| Crystal | Symmetry | System | Functional | Result |
|---|---|---|---|---|
| 4H-CSi | - | W_Si, 4H polytype, charge +1, spin 1/2, on the quasi-cubic site of Si, about Cs symmetry, nucleus: Si with 4 C at 1.87 to 1.91 Å, 3.06 Å from the atom with the most spin, mean of 2 alike | r2SCAN on HSE06 geometries | spin density integrated over the atom's Voronoi cell 0.006 electrons |
| c-Si | - | Mo_Si, charge -1, spin 1/2, about D2d symmetry, nucleus: Si with 4 Si at 2.35 to 2.36 Å, 7.71 Å from the atom with the most spin, mean of 4 alike | HSE | spin density integrated over the atom's Voronoi cell 0.001 electrons |
| alpha-quartz SiO2 | P3221 | Ge on Si's site next to N on O's site, charge +1, spin 1, about C1 symmetry, nucleus: Si with 3 O at 1.58 Å and 1 N at 1.81 Å, 1.81 Å from the atom with the most spin | HSE | spin density integrated over the atom's Voronoi cell -0.007 electrons; PAW-sphere s spin population of the atom -0.005 electrons; p contribution to the site's PAW-sphere spin magnetisation -0.014 electrons; integrated d spin density inside the atomic PAW sphere -0.001 electrons |
| monoclinic HfO2 | P21/c | B on Hf's site, charge 0, spin 1/2, about C1 symmetry, nucleus: Hf with 7 O at 2.03 to 2.20 Å, 2.18 Å from the atom with the most spin | HSE | spin density integrated over the atom's Voronoi cell -0.014 electrons; PAW-sphere s spin population of the atom -0.001 electrons; p contribution to the site's PAW-sphere spin magnetisation -0.001 electrons; integrated d spin density inside the atomic PAW sphere -0.013 electrons |